Calculated properties

crystal, space group, system, functional, remark, distance between Bi and its nearest neighbor O in the +2 charge state [angstrom], magnitude of the Bi displacement from its lattice site for defect charge +2 [angstrom], distance between Bi and its nearest neighbor O in the +1 charge state [angstrom], magnitude of the Bi displacement from its lattice site for defect charge +1 [angstrom], distance between Bi and its nearest neighbor O in the -1 charge state [angstrom], magnitude of the Bi displacement from its lattice site for defect charge -1 [angstrom]
alpha-tellurium dioxide, P4_12_12, Bi_Te center, HSE06, this charge state isn't settled, 2.29, 0.91, 2.12, 0.47, 2.11, 0.23